r2SCAN on r2SCAN+rVV10 geometries predicts that a surface Mo atom (bonded to 10 Mo, and to Cl of the adsorbate; 0.1 Å above the adsorbate-free surface's top heavy atom; one of 3 alike) beside intact adsorbed SiHCl3 on clean Mo(110) surface (adsorbate coverage of 0.89 per nm²) (remark: at best metastable, as a reacted form is lower) has an initial-state Bader charge of Mo (no core hole) of 0.04 e and a Bader charge on Mo in the core-hole state, including the charge of the hole of -0.39 e.